| Crystal | Symmetry | Case | Method | Remark | Atomic volume [A^3/atom] |
|---|---|---|---|---|---|
| Cu2 Sb1 Te4 Y1 | P2/m | - | AM05 | - | 27.6 |
| As2 Cu2 K1 Rb3 | Pm | - | HSE06 hybrid DFT | - | 30.8 |
| CI4 (carbon tetraiodide) | I-42m | - | rev-vdW-DF2 | - | 35.9 |
| Hg1 Se1 Sn1 | P4/nmm | - | PET-OMat-S (machine-learned potential) | doubtful: it relaxed to a cell whose proportions differ from the given one's by over 8% | 31.6 |
| Ge1 Si1 Ti1 | Fdd2 | +2% axial strain in the [100] direction | r2SCAN meta-GGA | - | 15.1 |
| Al2 Ir1 Sr2 | C2/m | - | GAM | doubtful: it relaxed to a cell whose proportions differ from the given one's by over 8% | 25.7 |
| Bi2 Cs1 K1 Zn2 | P-3m1 | - | DFT (PBEsol) | - | 35.4 |
| Ru3Ni2Al5 | P2/m | - | PET-OMat-S (machine-learned potential) | - | 13.0 |